DFT results

We ran DFT-PBEsol on Lu3ScSb4 in Pm-3m (+1.5% uniaxial strain along [111]) (remark: doubtful) and found that its energy relative to the unstrained structure is 0.015 meV/atom.
When chalcopyrite cadmium tin arsenide in I-42d (+1.5% equibiaxial strain in (110)) is calculated with DFT-PBEsol, the energy relative to the unstrained structure is 3.659 meV/atom and the average in-plane stress (σxx + σyy)/2 (tensile > 0) is 1.450 GPa.
When CoAg4Cu3 in P3m1 (+0.75% biaxial strain in the (10-10) plane) is calculated with EAM (force field), the energy relative to the unstrained structure is 0.806 meV/atom and the average in-plane stress (σxx + σyy)/2 (tensile > 0) is 1.161 GPa.
When GeSi5 in P2/c (ε_biax = +3% in the (001) plane, all other strains zero) is calculated with Tersoff (force field), the energy relative to the unstrained structure is 22.84 meV/atom and the average in-plane stress (σxx + σyy)/2 (tensile > 0) is 5.598 GPa.
When CdTe in P42/mnm (+2.25% shear strain between [001] and [110]) is calculated with PET-OMat-S (machine-learned potential), the energy relative to the unstrained structure is 0.540 meV/atom and the tangential stress is 0.205 GPa.
We ran r2SCAN+D3(BJ) on CdI2-type nickel dioxide (ε = +1.6% along [1-100], all other strain components zero) and found that its energy relative to the unstrained structure is 2.994 meV/atom and its applied uniaxial stress (σ > 0 for tension) is 6.090 GPa.
We ran DFT-r2SCAN on Sn7In2 in P-31m (+0.5% equibiaxial strain in (0001)) (remark: doubtful) and found that its energy relative to the unstrained structure is 0.636 meV/atom.
When PtSn2S6 in C2/m (ε_biax = -1.5% in the (001) plane, all other strains zero) is calculated with r2SCAN+D3(BJ), the energy relative to the unstrained structure is 3.953 meV/atom and the average in-plane stress (σxx + σyy)/2 (tensile > 0) is -1.913 GPa.
We ran MACE-MPA-0 (machine-learned potential) on Cu2ZnSi2 in C2/m (+1% biaxial strain in the (001) plane) and found that its energy relative to the unstrained structure is 1.169 meV/atom and its average in-plane stress (σxx + σyy)/2 (tensile > 0) is 1.233 GPa.
We ran PET-OMat-S (machine-learned potential) on TiSiO4 (titanium orthosilicate) in Pmmm (-2% equibiaxial strain in (001)) and found that its energy relative to the unstrained structure is 16.24 meV/atom and its average in-plane stress (σxx + σyy)/2 (tensile > 0) is -14.30 GPa.
When BaSe2Mo2O11 in Cmc2_1 (ε_biax = +2.25% in the (010) plane, all other strains zero) is calculated with DFT-PBEsol, the energy relative to the unstrained structure is 6.063 meV/atom and the average in-plane stress (σxx + σyy)/2 (tensile > 0) is 3.075 GPa.
We ran PET-MAD-S 1.6 (machine-learned potential) on Ru3YSi2 in P6/mmm (-2% equibiaxial strain in (10-10)) and found that its energy relative to the unstrained structure is 13.65 meV/atom and its average in-plane stress (σxx + σyy)/2 (tensile > 0) is -6.901 GPa.
When TaP (tantalum phosphide) in I4_1md (-1% strain applied along the [001] axis) is calculated with PET-OMAD-S+D3(BJ) (machine-learned potential), the energy relative to the unstrained structure is 0.998 meV/atom and the applied uniaxial stress (σ > 0 for tension) is -2.144 GPa.
We ran DFT-PBEsol on Mg3Au4Mn in I4/mmm (ε_biax = +2.25% in the (001) plane, all other strains zero) (remark: doubtful) and found that its energy relative to the unstrained structure is 10.71 meV/atom.
When PbMgSSe in P-6m2 (-0.8% equibiaxial strain in (0001)) is calculated with DFT (LDA), the energy relative to the unstrained structure is 1.149 meV/atom and the average in-plane stress (σxx + σyy)/2 (tensile > 0) is -0.913 GPa.
We ran SevenNet-l3i5 (machine-learned potential) on RbCo3O6 in C2/m (+2% biaxial strain in the (010) plane) and found that its energy relative to the unstrained structure is 3.038 meV/atom and its average in-plane stress (σxx + σyy)/2 (tensile > 0) is 1.733 GPa.